Calculated properties

## Ni₃Al in Pm-3m, L12 structure, in shear on (111) along [1-10], other stresses relaxed
RPBE results
remark: not checked against measurements
engineering shear strain γ at the ideal shear strength: 13.1 %

## Mo₅Si₃ in I4/mcm, W5Si3-type structure, in shear on (110) along [1-11], other stresses relaxed
r²SCAN results
remark: not checked against measurements
engineering shear strain γ at the ideal shear strength: 24.5 %

## RuSi in Pm-3m, in shear on (110) along [1-10], other stresses relaxed
RPBE results
remark: not checked against measurements; in r2SCAN an instability sets in before the peak
engineering shear strain γ at the ideal shear strength: 15.1 %

## Rh₂Si in Pnma, Co2Si-type structure, axes b < a < c, in shear on (101) along [010], other stresses relaxed
r²SCAN results
remark: not checked against measurements
engineering shear strain γ at the ideal shear strength: 12.2 %

## IrSi in Pnma, MnP-type structure, axes b < a < c, in shear on (101) along [010], other stresses relaxed
r²SCAN results
remark: not checked against measurements; in r2SCAN an instability sets in before the peak
engineering shear strain γ at the ideal shear strength: 17.5 %

## VSi₂ in P6₂22, C40 structure, in shear on (11-21) along [-12-1-3], other stresses relaxed
r²SCAN results
remark: not checked against measurements
engineering shear strain γ at the ideal shear strength: 21 %

## GeTe in R3m, polar rhombohedral structure, in shear on (0001) along [-12-10], other stresses relaxed
RPBE results
remark: not checked against measurements; the functionals may not fail in the same way; the crystal gives way abruptly
engineering shear strain γ at the ideal shear strength: 7.0 %

## CoSi₂ in Fm-3m, fluorite-type structure, in shear on (111) along [11-2], other stresses relaxed
PBEsol results
remark: not checked against measurements; in r2SCAN an instability sets in before the peak
engineering shear strain γ at the ideal shear strength: 31.5 %